{"formula": "hexagonal iron monogermanide", "case": "-2.4% [1-100] uniaxial strain", "xc": "PET-OMat-S (machine-learned potential)", "lowest optical-branch frequency at the BZ center (negative for an imaginary mode) [cm^-1]": 138.2}